Calculated properties

## Si32P4O74 supercell representing PSG with Si/P = 8, reaction Si-O + H2S → Si-SH + H-O of one molecule with one Si-O bond, at one 1.63 Å bond picked for a low transition state, with the attacked Si bonded to 4 O, and the leaving O to 2 Si at an angle of 127° to the bond, in the product
r2SCAN+rVV10 results
remark: the glass is a bond-switching model
Bader charge on Si at the site of attack: 3.14 e
Bader charge of the leaving oxygen: -1.48 e
Bader charge of the sulfur from the molecule: -0.62 e
net atomic charge of the transferred H from Bader analysis: 0.63 e

## a-GaZnO (Ga:Zn = 1:5), Zn atom (bonded to 4 O; 3.18 Å from the defect) at interstitial H (charge -1; as H on metal; nearest metals Zn at 1.6 Å, Ga at 2.6 Å, Zn at 2.7 Å, Zn at 3.0 Å and Ga at 3.0 Å)
HSE06 on r2SCAN geometries results
remark: such values missed their lab check; a learned potential made the glass; usually not the lowest form at this charge; includes a lasting rearrangement of the glass
zinc-67 quadrupolar coupling C_Q: 14.4 MHz

## cubic Y2O3 [Ia-3], manganese incorporated on the yttrium sublattice, Y site in a shell of 6 O, mean radius 2.28 Å, charge states +2 and +1 with net moments of 4 μB and 3 μB respectively
hybrid DFT (HSE06) results
remark: the same atoms are lower as another defect; the host also self-traps holes; from an extrapolated curve; such barriers missed their lab check, and real ones can be far lower
Marcus activation energy for hole capture by the defect in charge state +1: 0.21 eV

## V/o-Hf0.5Zr0.5O2/V stack in short circuit ((001)-oriented Pca2_1 film, (110)-oriented metal), 8 cation planes thick, ordered alloy, bcc V strained to fit the film, abrupt single-domain model, polarization counted from cubic fluorite, polarized from bottom to top, with one O moved from the film's outermost layer into the electrode at the bottom interface, one per 79 Å², neutral cell
RPBE on r2SCAN+rVV10 geometries results
remark: the same calculation in r2SCAN+rVV10 missed its lab check
total-energy change for uptake of that oxygen atom by the electrode: 0.73 eV

## NH2 adsorbed on hydroxylated tetragonal SrTiO3(001), SrO-ended, with 3.3 OH that bridge two Sr and 3.3 lattice OH per nm², coverage 0.83 per nm², intact
r2SCAN+rVV10 results
remark: the real surface's reconstruction is left out; the surface is metastable, as it has a lower form
length of the shortest adsorbate-to-surface N-Sr bond: 2.69 Å
minimum H-bond length, adsorbate N-H···O (H···acceptor distance): 1.97 Å
largest N-H bond length change upon adsorption: 0.007 Å

## α-cristobalite SiO2(101) with a single-silanol density of 4.9 nm⁻², reaction O-H* + SnMe4 → O-SnMe3* + CH4 (first ligand exchange), 1.63 nm² cell
transition-state theory on HSE06-D3(BJ)//r2SCAN+rVV10 with a CCSD(T) cluster correction results
remark: r2SCAN+rVV10 missed its lab check on barriers
log_10 k(100 °C) for barrier crossing by the adsorbed reactant (k in s⁻¹): -5.7
log_10 k(200 °C) for barrier crossing by the adsorbed reactant (k in s⁻¹): -2.0
log_10 k(300 °C) for barrier crossing by the adsorbed reactant (k in s⁻¹): 0.4
log_10 k(400 °C) for barrier crossing by the adsorbed reactant (k in s⁻¹): 2.0

## H-terminated Si(110) (initially one H per surface Si) with 9.6 H atoms per nm² replaced by F, recoil ejection of F from the surface, kick along the outward normal to the F atom, which has 1 F-Si bond to the surface and lies 0.05 Å below the highest atom, 1.25 nm² cell at 0 K
r2SCAN molecular dynamics results
remark: not checked against measurements
estimated outward kinetic energy of the ejected F atom after a recoil of 7.238 eV: 0.12 eV
estimated outward kinetic energy of the ejected F atom after a recoil of 8.197 eV: 1.45 eV

## reaction Ti(cyclo[CCHCHCHCH])* → Ti* + cyclo[CCHCHCHCH]* on Si/Ti-terminated C54-TiSi2(131) (axes a < b < c)
harmonic transition-state theory on optB88-vdW//rev-vdW-DF2 results
remark: the same calculation in rev-vdW-DF2 missed its lab check on barriers; DFT didn't follow the whole path
log10 of the forward rate constant in s⁻¹ at 200 °C: -5.3
log10 of the forward rate constant in s⁻¹ at 300 °C: -2.0
log10 of the forward rate constant in s⁻¹ at 400 °C: 0.3
common logarithm of the rate constant of the back reaction in s⁻¹ per site, at 300 °C and unit coverages: 2.3

## the aqueous cleavage of the Sc-O bond of ScCl2(H2O)-OSc(OH)2(H2O) (a cluster model of Sc2O3) by water, 3 further explicit waters, in pure water, hydrolysis
ωB97M-V/C-PCM//B3LYP-D4 results
remark: this method missed its lab check; includes the metal's uptake of water; the metal may hold too few waters; forms with a further bridge, which can be much lower, were left out
relative Gibbs energy of the pre-reactive complex (25 °C, separated reactants as zero): -154.0 kJ mol⁻¹
relative Gibbs free energy of the Sc–O cleavage TS at 25 °C (separated reactants = 0): -89.1 kJ mol⁻¹
Gibbs free energy of the product complex relative to the separated reactants at 25 °C: -112.5 kJ mol⁻¹

## amorphous 2:1:1 indium-gallium-zinc oxide, O atom (of a hydroxyl; neighbours In at 2.20 Å (which has 5 O), Zn at 2.27 Å (4 O), In at 2.49 Å (6 O); H at 0.977 Å; 0.98 Å from the defect) at interstitial H (charge +1; as a hydroxyl; nearest metals Zn at 2.6 Å, In at 2.6 Å, In at 2.6 Å, Zn at 3.0 Å and Ga at 3.0 Å)
LAK with a full core hole on r2SCAN geometries results
remark: such values missed their lab check; a learned potential made the glass
defect-induced shift of the same atom's O K-edge onset: 1.98 eV
O K-edge NEXAFS centroid shift referenced to the same atom without the defect: 0.79 eV

## diffusion of the Si self-interstitial along the Σ3 (112)[1-10] symmetric tilt grain boundary in fluorite CoSi2
DFT-PBEsol results
remark: not checked against measurements; the defect's lowest form includes an antisite, and might come apart
segregation energy relative to the same defect in bulk CoSi2 (negative = favourable): -0.09 eV

## monoclinic gallium oxide, Os_Ga, on the Ga site with 6 O neighbours at a mean 2.00 Å, net spin 2 μB at charge +1 and 1 μB at charge 0
HISS + one-dimensional multiphonon theory with HSE06 coupling results
remark: other routes probably dominate; such values missed their lab check badly, and real capture can be far faster
direct multiphonon-emission cross section for conduction-band electron capture at 300 K, q = +1: 3.2e-19 cm²

## hydroxylated α-Al2O3(0001) (15.3 bridging OH/nm²), band of the Ru-C stretch of C bonded to O and Ru (one mode per cell) at the reacting site after the step Ru(dmbd)(CO)3 → Ru(dmbd)(CO)2* + CO (dmbd = 2,3-dimethylbutadiene), 1.4 nm² cell
rev-vdW-DF2 results
remark: not checked against measurements; the product may have lower forms; less sure, as it couples to atoms that were held
absolute IR intensity A per cell (E-field perpendicular to the surface): 1.5 km/mol

## titanium carbide [Fm-3m], Ta_i migration
RPBE on r2SCAN geometries results
remark: not checked against measurements
energy of the true interstitial relative to the lowest-energy configuration, in which it occupies a host site: 2.64 eV

## SiH3N(CH3)2 adsorbed on silicon-terminated RhSi(011) with the MnP structure (lattice axes b < a < c) and a precoverage of 12.6 Si per nm², 1.58 nm² cell
optB88-vdW//rev-vdW-DF2 results
remark: the same calculation in rev-vdW-DF2 missed its lab check on clean surfaces; the search may have missed a lower arrangement of the layer
adsorption energy (negative values indicate binding): -0.87 eV

## [Ce(C10H13N2O8)(H2O)2](aq), distorted dodecahedral, doublet, ligand bound by 2 amine N and 4 carboxyl O, protonated at carboxyl O; ligand, in any protonation state: ethylenediaminetetraacetate
B3LYP-D4/C-PCM with no outer waters results
highest normal-mode frequency (harmonic): 3837 cm-1

## wurtzite GaN [P63mc], In on Ga's site next to Si on Ga's site, charge +1, atom: N with 1 Si at 1.76 Å, 2 Ga at 1.99 to 2.00 Å and 1 In at 2.15 Å, 1.8 Å from the defect
r2SCAN ΔSCF results
remark: such values missed their lab check
N 1s binding energy shift with respect to the pristine bulk: 0.72 eV
initial-state N 1s binding-energy shift with respect to the pristine crystal: 0.64 eV
screening contribution to the N 1s binding-energy shift with respect to the pristine crystal: 0.08 eV

## amorphous 1:2:1 indium-gallium-zinc oxide, Ga atom (bonded to 4 O; 3.87 Å from the defect) at interstitial H (charge -1; as H on metal; nearest metals Ga at 1.6 Å, Zn at 2.1 Å, In at 2.8 Å, Zn at 3.0 Å and Zn at 3.2 Å)
LAK on r2SCAN geometries results
remark: such values missed their lab check; a learned potential made the glass; usually not the lowest form at this charge
⁷¹Ga C_Q: 20.2 MHz

## amorphous In-Ga-Zn oxide (In:Ga:Zn = 2:1:2), In atom (with a share of the trapped electrons; neighbours O at 2.11, 2.13, 2.14 and 2.39 Å; nearest metal Ga at 3.00 Å; 1.9 Å from the defect) at an O vacancy (charge 0; the missing O was bonded to 2 In and 2 Ga; nearest metals In at 1.9 Å, Ga at 2.1 Å, Ga at 2.2 Å, In at 2.4 Å and Zn at 2.9 Å)
DFT (r2SCAN) results
remark: a learned potential made the glass; it may ionize in a larger cell
n_s(defect) − n_s(no defect) within the same atom's sphere: 0.12

## reaction CoCp2(g) + 20 H2O(g) → Co(s) + 10 CO2(g) + 25 H2(g)
optB88-vdW//rev-vdW-DF2 results
remark: this method missed its lab check, putting depositions too far uphill
E_elec(products) − E_elec(reactants): 6.37 eV
Gibbs reaction energy at 200 °C, all gases at 1 bar each: -4.78 eV
Gibbs reaction energy at 300 °C, all gases at 1 bar each: -6.21 eV
Gibbs reaction energy at 400 °C, all gases at 1 bar each: -7.71 eV

## surface reaction Mo(C6H6)2_ads → Mo(C6H6)_ads + C6H6_ads on Mo(321) with a H precoverage of 10.8 × 10¹⁴ atoms/cm², 1.67 nm² cell
harmonic transition-state theory on rev-vdW-DF2 results
remark: this method missed its lab check on clean surfaces' barriers; no saddle, and the path may rise further; may be too fast, as any rise to the separated fragments isn't counted
log10 of the unblocked reaction probability per gas-surface encounter at 300 °C (no blocking by the layer): 0.0

## bare, unpassivated (100) TiN, C atom (bonded to H, 2 C and Hf; one of 10 alike) of intact adsorbed HfCp2Cl2, coverage 0.86 per nm²
RPBE ΔSCF on r2SCAN+rVV10 geometries results
remark: its lab check passed, but had no case like this; the hole is probably overscreened in this small cell; a charge-transfer final state, so the main line may lie higher
C 1s binding energy (referenced to the Fermi level, calibrated to one measured line): 285.32 eV

## borosilicate glass (BSG) with 4 B atoms per 15 Si atoms (Si30B8O72 cell), one CO2 molecule
r2SCAN+rVV10 results
remark: not checked against measurements; the glass is a bond-switching model
median percolation barrier for permeation through 5 glass cells, each measured from the free gas: 0.71 eV
activation energy for permeation with ZPE correction (peak of the most favourable route through the glass, measured from the free gas, median across 5 cells): 0.75 eV

## reaction Ru(dmpd)2* → Ru(dmpd)* + dmpd* on Ru(0001) precovered with 7.5 O per nm², 1.59 nm² cell, dmpd: 2,4-dimethylpentadienyl
harmonic transition-state theory on rev-vdW-DF2 results
remark: this method missed its lab check on clean surfaces' barriers; the barrier may be far too high, as the path may not begin at the reactant's lowest pose; DFT didn't follow the whole path; the saddle is mainly another motion than the bond's breaking; may be too fast, as any rise to the separated fragments isn't counted
log10 of the forward rate constant in s⁻¹ at 200 °C: 6.1
log10 of the forward rate constant in s⁻¹ at 300 °C: 7.4
log10 of the forward rate constant in s⁻¹ at 400 °C: 8.3